DFT (r2SCAN) run on orthorhombic Zn₂Au₅Mg [Fmm2, No. 42] finished: quadrupole coupling size (Zn) = 2.75 MHz, highest NQR line (Zn) = 0.821 MHz
DFT (r2SCAN) run on orthorhombic CuLa₂N [Cmcm, No. 63] finished: quadrupole coupling size (N) = 0.778 MHz, highest NQR line (N) = 0.585 MHz
DFT (r2SCAN) run on Th2TiN4 [Cmce] finished: quadrupole coupling size (Ti) = 50.5 MHz, highest NQR line (Ti) = 10.8 MHz
DFT (r2SCAN) run on tetragonal Rh₆MnNb [P4/mmm, No. 123] finished: quadrupole coupling size (Mn) = 2.56 MHz, highest NQR line (Mn) = 0.768 MHz
DFT (r2SCAN) run on monoclinic TiSbS₂ [C2/c, No. 15] finished: quadrupole coupling size (Sb) = 379 MHz, highest NQR line (Sb) = 113 MHz, field gradient Vzz (S) = 5.87 ×10²¹ V/m², field gradient's asymmetry (S) = 0.05, quadrupole coupling size (S) = 9.85 MHz, highest NQR line (S) = 4.93 MHz
DFT (r2SCAN) run on monoclinic AlCuSeS [Cc, No. 9] finished: quadrupole coupling size (S) = 6.45 MHz, highest NQR line (S) = 3.66 MHz
DFT (r2SCAN) run on La2Ni5Ga4 [Fmmm] finished: quadrupole coupling size (Ga) = 34.2 MHz, highest NQR line (Ga) = 17.4 MHz
DFT (r2SCAN) run on orthorhombic Cu₂ScSi [Cmcm, No. 63] finished: quadrupole coupling size (Cu) = 11.3 MHz, highest NQR line (Cu) = 6.53 MHz, field gradient Vzz (Si) = 2.64 ×10²¹ V/m², field gradient's asymmetry (Si) = 0.41
DFT (r2SCAN) run on K3TiOF5 [Cm] finished: quadrupole coupling size (O) = 1.66 MHz, highest NQR line (O) = 0.490 MHz
DFT (r2SCAN) run on ScPtGe [P63mc] finished: quadrupole coupling size (Ge) = 43.1 MHz, highest NQR line (Ge) = 7.19 MHz
r2SCAN+rVV10 run on orthorhombic NH₄TiOF₃ [Pma2, No. 28] finished: quadrupole coupling size (Ti) = 54.1 MHz, highest NQR line (Ti) = 10.5 MHz, field gradient Vzz (O) = -1.17 ×10²¹ V/m², field gradient's asymmetry (O) = 0.03, quadrupole coupling size (O) = 0.727 MHz, highest NQR line (O) = 0.218 MHz
DFT (r2SCAN) run on rhombohedral ZnGeAs₂ [R3m, No. 160] finished: quadrupole coupling size (Ge) = 36.6 MHz, highest NQR line (Ge) = 6.10 MHz